At the r2SCAN+rVV10 level, Li3VS4 in P-43m shows a quadrupole asymmetry parameter for sulfur of 0.00, a size of the S NMR quadrupolar coupling CQ of 1.87 MHz and a max. NQR freq. (S) of 0.935 MHz.